Simulation summary

HSE06 predicts that substitutional germanium on the aluminum site (Ge_Al) (site 2 of 2) in ordered In0.5Al0.5Sb (R3m) (substituted fraction x = 1/8) (remark: doubtful) has a net magnetic moment of the simulation cell (spin only) of 0.250 μB and a max. atomic spin moment m_s of 0.033 μB.